Simulation summary

Calculations on an O atom (bonded to 2 In and 1 Zn at 1.88 to 2.07 Å) in a-In–Ga–Zn–O with cation ratio In:Ga:Zn = 3:2:1 (defect-free quenched configuration #4) with LAK on r²SCAN geometries (remark: such values missed their lab check; a learned potential made the glass) yield a quadrupole coupling C_Q of ¹⁷O of 5.58 MHz.